Q: What does MS-B86bl give for CuYMgAsP [P3m1] (m/n superlattice, m = 1, n = 1)?
A: The volume is 20 Å³/atom.

Task: estimate the GGA-PBEsol result for NaSrSb [F-43m].
Answer: volume 36 Å³/atom

Task: estimate the HSE06 hybrid DFT result for Au2Li2SeS [C2/m] (m/n superlattice, m = 2, n = 2).
Answer: mean distance from Se to its 4 nearest neighbours 2.459 Å and mean distance from S to its 4 nearest neighbours 2.390 Å

Q: What does r²SCAN+D3(BJ) give for a sheet of InSb2Se (180°-twisted bilayer, Sb-on-Se stacking) (remark: doubtful)?
A: The binding energy of the two layers is 0.317 J/m².

Q: What does GGA-PBEsol give for PtCoMgSi2 [C2/m] (m/n superlattice, m = 1, n = 1)?
A: The density of states within about 0.4 eV of the Fermi level is 0.511 states/eV per atom.

Q: What does PET-OMat-S (machine-learned potential) give for Zn2RbCsP2 [P-3m1]?
A: The formation energy is -0.4 eV/atom.

Q: What does GGA-PBEsol give for GaMn2Co4Si [P4/nmm] (m/n superlattice, m = 2, n = 2)?
A: The density of states within about 0.4 eV of the Fermi level is 0.479 states/eV per atom, the spin polarisation near the Fermi level is 68.53 % and the largest spin moment on one atom is 2.826 μB.

Q: What does GFN1-xTB (tight binding) give for Al2AsP [P-6m2] (m/n superlattice, m = 1, n = 1)?
A: The elastic Debye temperature is 354.8 K.

Task: estimate the SCAN result for a sheet of GaInSe2 (parallel bilayer, Se-on-Ga stacking).
Answer: computed smallest direct gap 1.409 eV

Task: estimate the WC result for GaAlTe3 [Imm2] (m/n superlattice, m = 1, n = 1).
Answer: formation energy -0.3 eV/atom

Task: estimate the TPSS result for Al2SeSBrCl [Pm] (m/n superlattice, m = 2, n = 2).
Answer: onset of strong absorption (10 per μm) 4.661 eV, reflectance at 589 nm 13.33 %, refractive index at 589 nm 2.150, extinction coefficient at 589 nm 0.000, refractive index at 193 nm 2.333 and extinction coefficient at 193 nm 1.561

Q: What does r2SCAN meta-GGA give for AuNi3 [C2/m] (remark: doubtful: it includes the strain energy of another functional's geometry)?
A: The formation energy is 0.1 eV/atom.